A surface Ru atom (bonded to 9 Ru, and to Ru of the adsorbate; level with the adsorbate-free surface's top heavy atom; one of 3 alike) beside the adsorbed product of the step Ru(EtCp)2 → Ru(EtCp)* + EtCp* on uncovered (0001) face of ruthenium (coverage 0.99 per nm²) was studied in r2SCAN ΔSCF on r2SCAN+rVV10 geometries (remark: its lab check passed, but had no case like this; the product may have lower forms), where its core-level Ru 3d5/2 binding energy (from the Fermi level, calibrated to one measured line) equals 279.82 eV, its core-level Ru 3d5/2 binding-energy shift (relative to the substrate's own line) equals -0.17 eV, its initial-state part of the Ru 3d5/2 shift (relative to the substrate's own line) equals -0.12 eV and its final-state (screening) part of the Ru 3d5/2 shift (relative to the substrate's own line) equals -0.05 eV.